CdMg₂SSe₃Zn (#38); r2SCAN+D3(BJ)-ATM (remark: doubtful: it includes the strain energy of another functional's geometry); mixing energy relative to Mg₂CdZnSe₄ and Mg₂CdZnS₄ in the Amm2 structure: -4.340 meV per atom